DFT results

HSE06+BSE run on AgTaO₃ (silver tantalate) (No. 12), at 6 GPa finished: binding energy of the lowest direct exciton = 0.525 eV, refractive index at 589 nm with excitons = 2.299